Calculated properties

| Formula | Space group | System | Functional | Remark | Result |
|---|---|---|---|---|---|
| wurtzite AlN | P63mc | vacancy of Al next to a vacancy of N, net spin 0 μB at charge +2 and 1 μB at charge +1 | HSE06 + one-dimensional multiphonon theory | the spin is unsure; may be a broken-symmetry spin state; the carrier moves to other atoms on the way, and a lower barrier may exist; the carrier changes its orbital on the way; such values missed their lab check badly, and real capture can be far faster | direct multiphonon capture cross-section at 300 K (hole capture at charge +1) 6.2e-21 cm²; direct multiphonon capture cross-section at 150 K (hole capture at charge +1) 6.3e-22 cm²; direct multiphonon capture cross-section at 450 K (hole capture at charge +1) 2.2e-20 cm²; direct multiphonon capture coefficient at 300 K (hole capture at charge +1) 5.8e-14 cm³/s; activation energy of the capture cross-section near 300 K (hole capture at charge +1) 0.08 eV |
| HfO2 | Pca21 | W on Hf's site, net spin 2 μB at charge 0 and 3 μB at charge -1 | HSE06 + one-dimensional multiphonon theory | such values missed their lab check badly, and real capture can be far faster | direct multiphonon capture cross-section at 300 K (electron capture at charge 0) 5.3e-15 cm²; direct multiphonon capture cross-section at 150 K (electron capture at charge 0) 8.6e-15 cm²; direct multiphonon capture cross-section at 450 K (electron capture at charge 0) 3.8e-15 cm²; direct multiphonon capture coefficient at 300 K (electron capture at charge 0) 4.5e-08 cm³/s; activation energy of the capture cross-section near 300 K (electron capture at charge 0) -0.02 eV |
| GaInO4Zn | P2/m | (Hf_In–V_Ga) defect complex, cation-ordered structure, In site coordinated by 6 O, average distance 2.19 Å, total magnetic moment 1 μB for q = -1 and 0 μB for q = -2 | r²SCAN + one-dimensional multiphonon theory with HSE06 coupling | depends on where the coupling is taken; such values missed their lab check badly, and real capture can be far faster | direct multiphonon capture cross-section at 300 K (electron capture at charge -1) 8.7e-19 cm² |
| Si-I | - | (N_Si–S_Si) defect complex, total magnetization (μB): 0 for q = +1, 1 for q = 0 | r²SCAN + one-dimensional multiphonon theory with HSE06 coupling | depends on the cell's size; other routes probably dominate; such values missed their lab check badly, and real capture can be far faster | direct multiphonon capture cross-section at 300 K (electron capture at charge +1) 2.1e-14 cm² |
| 4H-CSi | P63mc | (C_Si–Cl_C) defect complex, C_h–Si_k site pair, total magnetization 0 μ_B (q = +1) and 1 μ_B (q = 0) | HSE06 + one-dimensional multiphonon theory | the carrier changes its orbital on the way; depends on the cell's size; from an extrapolated curve; near or past the s-wave limit, so it only shows fast capture; such values missed their lab check badly, and real capture can be far faster | direct multiphonon capture cross-section at 300 K (electron capture at charge +1) 4.4e-13 cm²; direct multiphonon capture cross-section at 150 K (electron capture at charge +1) 9.6e-13 cm²; direct multiphonon capture cross-section at 450 K (electron capture at charge +1) 2.6e-13 cm²; direct multiphonon capture coefficient at 300 K (electron capture at charge +1) 8.7e-06 cm³/s; activation energy of the capture cross-section near 300 K (electron capture at charge +1) -0.03 eV |